Simulation summary

With r2SCAN+U, we obtain for Cu2Mn3O8 [C2/m, monoclinic] a bulk elastic modulus of 159 GPa.
With DFT (r2SCAN), we obtain for V4Ge2C [P-62m, hexagonal] a bulk elastic modulus of 166 GPa.
With DFT (r2SCAN), we obtain for MgZr3Zn4 [I4/mmm, tetragonal] a magnetic moment per atom of 0.00 Bohr magnetons per atom.
With HSE06+TS, we obtain for Sn2O3 [R-3] (scheme: MBD-FI, parts: layers) an interlayer binding energy at the HSE06+TS level of 17.0 meV Å⁻².
Calculations on Hf2Ni3Al5 [Fm-3m, cubic] with DFT (r2SCAN) yield a volume per atom of 14.6 Å3/atom.
With the study of a defect (r2SCAN, against HSE06's band edges), we obtain for substitutional Cu on the Sc site (Cu_Sc) in Sr2Sc2O5 [C2/m, monoclinic] a ΔH_f of the defect at E_F = E_VBM + E_g/2 in its most favorable growth limit of 0.05 eV.
With r2SCAN+rVV10, we obtain for Th2AlC2 [I4/mmm, tetragonal] a magnetic moment per atom of 0.00 Bohr magnetons per atom.
With HSE06+D3, we obtain for ZnIn2GeN4 [I-42m, tetragonal] a calculated E_gap of 1.69 eV.
Calculations on H at an interstitial site (H_i) in La3YO6 [R-3, rhombohedral] with r2SCAN, against HSE06's band edges yield an E_C − E_D of 2.10 eV, an acceptor ionization energy ΔE_A from the valence band edge of 3.28 eV, a deepest defect transition level, from the nearer of the VBM and CBM of 2.10 eV and an E_f(H_i⁺) at the VBM referenced to H2(g) of -1.91 eV.
Calculations on BaMgO2 [Cmcm, orthorhombic] with hybrid DFT (HSE06) yield a smallest vertical energy difference, up to 5 eV, between the electron band and the next band near the conduction band edge in HSE06 of 1.37 eV.
With hybrid DFT (HSE06), we obtain for W18O49 [P2/m, monoclinic] a calculated E_gap of 0.00 eV.
With r2SCAN+rVV10, we obtain for BaInAlSe4 [P4/nbm, tetragonal] (remark: no self-trapped carrier was found) a hole self-trapping energy of 0.00 eV.
Calculations on Cd4MnSeS4 [I-4] with hybrid DFT (HSE06) yield a calculated E_gap of 1.89 eV.
With rev-vdW-DF2, we obtain for ScIn2Se4 [R-3m, rhombohedral] a calculated E_gap of 0.00 eV.
With DFT-PBEsol, we obtain for rock-salt ThN an enthalpy of formation of -1.68 eV atom⁻¹. As measured, ThN (Fm-3m) has a formation enthalpy of -391.2 kJ/mol (298 K).
With hybrid DFT (HSE06), we obtain for TaNb2O6 [P4_2/mnm, tetragonal] a magnetic moment per atom of 0.11 Bohr magnetons per atom.